First-principles data

compound; symmetry; method; result
Mn4Rh5As; P4/m, no. 83; r²SCAN; energy change from FM to the most stable non-FM ordering 28 meV per magnetic atom
AsPO4; Pnma; r2SCAN+rVV10; "mass per unit volume 3.79 g/cc; energy above the convex hull of competing phases -88 meV atom⁻¹; cohesive energy per atom 4.92 eV atom⁻¹"
defect chalcopyrite CdAl2Te4; -; GGA-PBE; heat of formation -0.47 eV atom⁻¹
Ta3AlC2; P63/mmc; r²SCAN; current spin polarisation (positive for majority spin) 0.0 %